Cu (space group Fm-3m), H_i-N_i defect pair, 108-site supercell, pair separation 3.57 Å, 1 common host neighbor, H coordinated by 6 Cu and N by 6 Cu / PBEsol on rescaled r²SCAN geometries (remark: not checked against measurements) / binding energy of the complex (positive if association is favoured): -0.030 eV